First-principles data

Q: What does MS0 give for monoclinic Mg$_{2}$Cd$_{4}$SeS$_{4}$Te (No. 8) (remark: doubtful: it includes the strain energy of another functional's geometry)?
A: The ΔH$_{f}$ is -0.9 eV per atom.

Q: What does DFT (PBEsol) give for a neutral Mg vacancy (next to 2 In and 10 Mg) in Mg7In (C2/m) (32-atom cell, In-rich)?
A: The ΔE$_{f}$ is 0.8 eV.

Task: estimate the DFT (PBEsol) result for tetragonal PtCu$_{2}$(001) (No. 141) (16.7 Å film).
Answer: WF 5.4 eV

Task: estimate the DFT-LDA result for D0c Pt$_{3}$Al.
Answer: D(E) averaged from about 0.4 eV below to about 0.4 eV above E$_{F}$ 0.490 states/eV per atom

Task: estimate the r2SCAN meta-GGA result for rhombohedral AuGaS$_{2}$(11-20) (No. 166) (3.6 Å film).
Answer: electron affinity 3.7 eV

Q: What does HSE06 hybrid DFT give for the (010) surface of CsRb2LaF6 (C2/m) (14.0 Å film)?
A: The computed direct band gap is 6.912 eV.

Task: estimate the r2SCAN+rVV10 result for a substitutional vanadium impurity at the titanium site (site 3 of 3) in rhombohedral Cr$_{2}$Ti$_{3}$CN$_{4}$ (No. 160) (1 in 12) (remark: doubtful: it includes the strain energy of another functional's geometry).
Answer: substitutional energy 1.3 eV

Q: What does r2SCAN meta-GGA give for a substitutional tantalum impurity at the hafnium site ($\mathrm{Ta_{Hf}}$) (next to 2 C and 1 N) in orthorhombic Hf$_{4}$CN (No. 65) (1 in 16)?
A: The lattice parameter a is 7.564 angstrom, the lattice parameter b is 7.533 angstrom, the c-axis lattice parameter is 3.278 angstrom, the average distance from the dopant site to its 3 nearest neighbors is 2.199 angstrom and the relative change in volume per atom is -0.977 %.